We ran r2SCAN+rVV10 shifted to the HSE06 gap on IrBrCl2 [C2/m] and found that its n at 589 nm along the indicatrix axis 3° from the crystallographic c axis is 2.21, its index of refraction at 589 nm approximately perpendicular to the bc-plane is 2.41 and its b-axis refractive index at 589 nm is 2.48.

We ran r2SCAN shifted to the HSE06 gap on FrPd2O3 [R-3m] and found that its ordinary index no at 589 nm (E ⊥ c) is 2.77 and its index of refraction along c at a wavelength of 589 nm is 2.17.